Calculations on an O atom (bonded to 2 In and 2 Zn; 3.76 Å from the defect) at interstitial H (charge +1; as a hydroxyl; nearest metals Zn at 2.3 Å, Zn at 2.5 Å, Zn at 2.5 Å, Zn at 2.5 Å and In at 2.6 Å) in amorphous InZnO_x (In/Zn = 1/3) with r2SCAN (remark: such values missed their lab check; a learned potential made the glass) yield a NQCC C_Q for ¹⁷O of -0.94 MHz and an electric-field-gradient (EFG) asymmetry η of 0.86.

Calculations on an O atom (bonded to 2 In and 1 Ga; 3.07 Å from the defect) at interstitial H (charge -1; as H on metal; nearest metals In at 1.9 Å, In at 2.0 Å, Ga at 2.7 Å, In at 3.2 Å and In at 3.2 Å) in amorphous In-Ga oxide (In:Ga = 3:1) with HSE06 on r2SCAN geometries (remark: such values missed their lab check; a learned potential made the glass; usually not the lowest form at this charge; includes a lasting rearrangement of the glass) yield a NQCC C_Q for ¹⁷O of 6.13 MHz.

Calculations on an O atom (bonded to 3 Ga; to 4 Ga without the defect; 2.99 Å from the defect) at an O vacancy holding one H (charge -1; as H on metal; the missing O was bonded to 1 In and 2 Ga; nearest metals Ga at 1.6 Å, Ga at 2.0 Å, In at 2.2 Å, Ga at 3.3 Å and Ga at 3.3 Å) in amorphous In-Ga oxide (In:Ga = 1:5) with HSE06 on r2SCAN geometries (remark: such values missed their lab check; a learned potential made the glass; metals trap two of the electrons, and in HSE06 such forms are almost never as stable as charge +1) yield a NQCC C_Q for ¹⁷O of 3.12 MHz.

Calculations on an O atom (bonded to 1 In, 1 Ga and 1 Zn; to 2 In, 1 Ga and 1 Zn without the defect; 2.79 Å from the defect) at interstitial H (charge +1; as a hydroxyl; nearest metals Ga at 2.3 Å, In at 2.5 Å, Ga at 2.8 Å, In at 2.9 Å and Zn at 3.0 Å) in amorphous In-Ga-Zn oxide (In:Ga:Zn = 5:1:3) with r2SCAN (remark: such values missed their lab check; a learned potential made the glass; includes a lasting rearrangement of the glass) yield a NQCC C_Q for ¹⁷O of 4.71 MHz and an electric-field-gradient (EFG) asymmetry η of 0.80.

Calculations on an O atom (bonded to 4 In; 3.54 Å from the defect) at an O vacancy (charge +2; the missing O was bonded to 4 In; nearest metals In at 2.1 Å, In at 2.3 Å, In at 2.6 Å, In at 2.7 Å and In at 3.3 Å) in In₂O₃ in the amorphous state with HSE06 on r2SCAN geometries (remark: such values missed their lab check; a learned potential made the glass) yield a NQCC C_Q for ¹⁷O of -1.44 MHz.

With LAK on r2SCAN geometries, we obtain for an O atom (bonded to 2 Ga and 2 Zn; 2.61 Å from the defect) at an O vacancy holding one H (charge -1; as H on metal; the missing O was bonded to 2 Ga and 2 Zn; nearest metals Zn at 1.6 Å, Ga at 1.8 Å, Ga at 2.1 Å, Zn at 2.2 Å and Ga at 3.2 Å) in amorphous GaZnO_x (Ga/Zn = 5/1) (remark: such values missed their lab check; a learned potential made the glass; metals trap two of the electrons) a NQCC C_Q for ¹⁷O of 3.56 MHz.

With LAK on r2SCAN geometries, we obtain for an O atom (bonded to 2 In and 1 Ga; 2.92 Å from the defect) at an O vacancy with one H 2.6 Å away (charge -1; as H on metal; the missing O was bonded to 3 In and 1 Ga; the metals nearest to the vacant site are In at 1.7 Å, Ga at 2.2 Å, In at 2.2 Å, Ga at 2.5 Å and Ga at 3.5 Å) in amorphous InGaO_x (In/Ga = 2/1) (remark: such values missed their lab check; a learned potential made the glass; metals trap two of the electrons, and in HSE06 such forms are almost never as stable as charge +1) a NQCC C_Q for ¹⁷O of 3.21 MHz.

With HSE06 on r2SCAN geometries, we obtain for an O atom (bonded to 2 In and 2 Zn; 2.58 Å from the defect) at interstitial H (charge -1; as H on metal; nearest metals Zn at 1.7 Å, Zn at 2.0 Å, In at 2.0 Å, In at 2.8 Å and Zn at 3.3 Å) in amorphous In-Zn oxide (In:Zn = 1:2) (remark: such values missed their lab check; a learned potential made the glass; it may ionize in a larger cell; usually not the lowest form at this charge) a NQCC C_Q for ¹⁷O of -1.70 MHz.

Calculations on an O atom (bonded to 1 Ga and 3 Zn at 1.86 to 2.22 Å) in amorphous GaZnO_x (Ga/Zn = 1/1) (no defects, quench #3) with HSE06 on r2SCAN geometries (remark: such values missed their lab check; a learned potential made the glass) yield a NQCC C_Q for ¹⁷O of 3.63 MHz.

With r2SCAN, we obtain for an O atom (bonded to 2 In and 1 Ga; 3.30 Å from the defect) at interstitial H (charge -1; as H on metal; nearest metals Ga at 1.6 Å, Ga at 2.9 Å, In at 3.0 Å, Zn at 3.5 Å and Ga at 3.5 Å) in amorphous indium gallium zinc oxide with an atomic ratio of In:Ga:Zn = 3:2:1 (remark: such values missed their lab check; a learned potential made the glass; usually not the lowest form at this charge) a NQCC C_Q for ¹⁷O of 5.96 MHz and an electric-field-gradient (EFG) asymmetry η of 0.42.

Calculations on an O atom (bonded to 1 Ga and 3 Zn; to 1 Ga and 2 Zn without the defect; 2.74 Å from the defect) at an O vacancy holding two H (charge 0; as two H on metals; the missing O was bonded to 1 Ga and 3 Zn; nearest metals Ga at 1.6 Å, Zn at 2.1 Å, Zn at 2.2 Å, Zn at 3.0 Å and Zn at 3.5 Å) in amorphous Ga-Zn oxide (Ga:Zn = 1:5) with HSE06 on r2SCAN geometries (remark: such values missed their lab check; a learned potential made the glass; includes a lasting rearrangement of the glass) yield a NQCC C_Q for ¹⁷O of -1.16 MHz.

Calculations on an O atom (bonded to 1 In, 1 Ga and 2 Zn; 3.51 Å from the defect) at interstitial H (charge -1; as a hydroxyl; nearest metals Zn at 2.6 Å, In at 2.7 Å, Ga at 2.8 Å, In at 2.9 Å and In at 2.9 Å) in amorphous indium gallium zinc oxide with an atomic ratio of In:Ga:Zn = 5:1:6 with r2SCAN (remark: such values missed their lab check; a learned potential made the glass; it may ionize in a larger cell; metals trap two of the electrons, and in HSE06 such forms are almost never as stable as charge +1) yield a NQCC C_Q for ¹⁷O of -4.84 MHz and an electric-field-gradient (EFG) asymmetry η of 0.88.

With r2SCAN, we obtain for an O atom (bonded to 1 In, 1 Ga and 1 Zn; 2.98 Å from the defect) at an O vacancy holding two H (charge +2; as one H on metal and a hydroxyl; the missing O was bonded to 3 In and 1 Zn; nearest metals Zn at 1.9 Å, In at 2.1 Å, In at 2.2 Å, Ga at 3.7 Å and In at 3.8 Å) in amorphous indium gallium zinc oxide with an atomic ratio of In:Ga:Zn = 2:1:2 (remark: such values missed their lab check; a learned potential made the glass) a NQCC C_Q for ¹⁷O of 4.36 MHz and an electric-field-gradient (EFG) asymmetry η of 0.83.

Calculations on an O atom (bonded to 1 In and 3 Zn; 3.10 Å from the defect) at an O vacancy (charge +2; the missing O was bonded to 4 Zn; nearest metals Zn at 1.9 Å, Zn at 1.9 Å, Zn at 2.1 Å, Zn at 2.3 Å and Zn at 3.4 Å) in amorphous InZnO_x (In/Zn = 1/5) with r2SCAN (remark: such values missed their lab check; a learned potential made the glass; includes a lasting rearrangement of the glass; the sign means little, as η is near 1) yield a NQCC C_Q for ¹⁷O of 0.57 MHz and an electric-field-gradient (EFG) asymmetry η of 0.93.

Calculations on an O atom (bonded to 2 Ga; 2.62 Å from the defect) at an O vacancy holding two H (charge 0; as two H on metals; the missing O was bonded to 3 Ga; nearest metals Ga at 1.9 Å, Ga at 2.3 Å, Ga at 2.4 Å, Ga at 2.9 Å and Ga at 3.0 Å) in amorphous InGaO_x (In/Ga = 1/2) with r2SCAN (remark: such values missed their lab check; a learned potential made the glass) yield a NQCC C_Q for ¹⁷O of -7.43 MHz and an electric-field-gradient (EFG) asymmetry η of 0.08.

With HSE06 on r2SCAN geometries, we obtain for an O atom (bonded to 2 In and 2 Ga at 1.89 to 2.47 Å) in amorphous indium gallium zinc oxide with an atomic ratio of In:Ga:Zn = 1:4:1 (no defects, quench #8) (remark: such values missed their lab check; a learned potential made the glass) a NQCC C_Q for ¹⁷O of 3.87 MHz.